formula  symmetry  system  functional  remark  calculated band gap in the cell [eV]
ZnGaAlAs2S  Pmn21  light: 638, lifetime: 1, gap: HSE06, bands: semilocal  HSE06, with r2SCAN's spin-orbit correction  -  1.89
HgCdGeSiP4  I-4  light: lamp, lifetime: 1, gap: HSE06, bands: semilocal  HSE06, with r2SCAN's spin-orbit correction  -  1.73
Bi2Mg10Te7  P21  light: 520, lifetime: 1, gap: HSE06, bands: semilocal  HSE06, with r2SCAN's spin-orbit correction  -  1.69
HgBeTe2  I-42d  light: 638, lifetime: 1, gap: HSE06, bands: semilocal  HSE06, with r2SCAN's spin-orbit correction  -  1.61
Cu2GaAl3P2Se4  C2  light: 638, lifetime: 1, gap: HSE06, bands: semilocal  HSE06, with r2SCAN's spin-orbit correction  -  1.87
AgZn2InSe4  I-4  light: sun, lifetime: 1, gap: HSE06, bands: semilocal, shift: -0.25  HSE06, with r2SCAN's spin-orbit correction and a shift set by hand  with an input set by hand  1.11
Mg2ZnTe3  Cmc21  light: 450, lifetime: 1, gap: HSE06, bands: semilocal  HSE06, with r2SCAN's spin-orbit correction  -  2.70
MgCd2ZnTe4  I-4  light: lamp, lifetime: 1, gap: HSE06, bands: semilocal  HSE06, with r2SCAN's spin-orbit correction  -  1.82
Cd2BeTe3  Cmc21  light: lamp, lifetime: 1, gap: HSE06, bands: semilocal  HSE06, with r2SCAN's spin-orbit correction  -  2.00
CuZnSiPSe2  I-42d  light: 638, lifetime: 1, gap: HSE06, bands: semilocal  HSE06, with r2SCAN's spin-orbit correction  -  1.89
RbCuS  Cmcm  light: 450, lifetime: 1, gap: HSE06, bands: semilocal  HSE06, with r2SCAN's spin-orbit correction  -  2.68
Zn2GaAlSb2Se2  P21  light: sun, lifetime: 1, gap: HSE06, bands: semilocal  HSE06, with r2SCAN's spin-orbit correction  -  1.78